{"formula": "FrY(SeO4)2", "sg": "P-3", "xc": "HSE06", "calculated least direct gap [eV]": 6.21, "calculated band gap with spin-orbit coupling [eV]": 6.14, "calculated least direct gap with spin-orbit coupling [eV]": 6.14}
{"formula": "I1 Ni1 O6 Sr1", "sg": "#5", "xc": "HSE06", "calculated least direct gap [eV]": 2.49, "calculated band gap with spin-orbit coupling [eV]": 2.37}